Simulation summary

formula & space group & method & result \\
\hline
tetragonal Cu1 Si1 Ta4 & I422 & r2SCAN & worst-axis ρ0λ 25.6 ×10⁻¹⁶ Ω m² \\
tetragonal Al1 Ge2 Sc1 & I4/mmm & r2SCAN & worst-axis ρ0λ 21.0 ×10⁻¹⁶ Ω m² \\
orthorhombic Ge3 Rh2 Sc3 & Cmcm & r2SCAN & worst-axis ρ0λ 42.5 ×10⁻¹⁶ Ω m² \\
orthorhombic Ge1 La1 Mg1 & Pnma & r2SCAN & worst-axis ρ0λ 44.2 ×10⁻¹⁶ Ω m²; spin polarization of the current 17 % \\
rhombohedral Al8 Nb1 Y3 & R3m & r2SCAN & worst-axis ρ0λ 46.7 ×10⁻¹⁶ Ω m² \\
tetragonal Co1 In2 Ni2 Sc5 & P4/mbm & r2SCAN & worst-axis ρ0λ 26.2 ×10⁻¹⁶ Ω m² \\
orthorhombic In3 Mg2 Sc3 & Immm & r2SCAN & worst-axis ρ0λ 29.7 ×10⁻¹⁶ Ω m² \\
tetragonal Co1 Nb2 Rh1 & P4/mmm & r2SCAN & worst-axis ρ0λ 13.9 ×10⁻¹⁶ Ω m² \\